First-principles data

Q: What does optB88-vdW give for a sheet of InS (indium monosulfide) (2L, parallel, top-layer S over bottom-layer In)?
A: The ionization potential is 6.42 eV.

Q: What does SevenNet-0 (machine-learned potential) give for MnCo2Ni (space group P3m1)?
A: The shear modulus (Hill average) is 82.64 GPa, the Young's modulus (Hill average) is 222.7 GPa, the elastic constant C11 is 337.2 GPa, the elastic constant C12 is 191.6 GPa, the elastic constant C13 is 173.8 GPa and the elastic constant C33 is 446.8 GPa.

Task: estimate the PBE+D3(BJ) result for a sheet of TiSSe.
Answer: density of states within about 0.2 eV of the Fermi level 0.259 states/eV per atom

Q: What does DFT-PBE give for HfMgZn4 (space group Pmma) (2 + 2 superlattice)?
A: The volume is 16.6 Å³ per atom.

Task: estimate the optB88-vdW result for Ti2LaKO6 (space group Pmm2).
Answer: volume 12.1 Å³ per atom

Q: What does PBE+D3(BJ) give for a sheet of ordered In0.5Ga0.5S (bilayer, one layer rotated by 180°, S directly above Ga)?
A: The lattice constant a is 3.732 Å, the mean distance to the nearest neighbour is 2.446 Å, the height between the outermost atoms is 12.83 Å and the spacing of the two layers' centres is 7.893 Å.

Task: estimate the hybrid DFT (HSE06) result for Ga2ScAlAs4 (space group Pm) (1 + 1 superlattice).
Answer: theoretical band gap 1.41 eV

Q: What does DFT-PBEsol give for Pb4S2SeTe (space group Pm)?
A: The density is 7.889 g/cm³, the mean distance to the nearest neighbour is 2.875 Å, the lattice constant a is 4.308 Å, the lattice constant b is 4.300 Å, the lattice constant c is 12.49 Å and the β of the conventional cell is 90.01 °.